DFT results

Ru(10-10) with one Ru atom 3.0 Å below the surface replaced by Ir was studied in BEEF-vdW on rescaled rev-vdW-DF2 geometries (remark: the same calculation in rev-vdW-DF2 missed its lab check on pure metals), where its E_f(Ir_Ru) with respect to solid Ir and Ru equals -0.12 eV and its solute segregation energy (zero at the corresponding site 4.6 Å deep, negative where this site is more stable) equals 0.11 eV. the In_Si defect 5.0 Å beneath the Si/Ti-terminated (210) surface of TiSi (axes b < c < a) was studied in r2SCAN+rVV10 on rescaled rev-vdW-DF2 geometries (remark: the same calculation in rev-vdW-DF2 missed its lab check on pure metals), where its substitution energy of In for Si (In referenced to gas-phase InH3 minus 3/2 H2, Si to solid Si) equals 0.24 eV.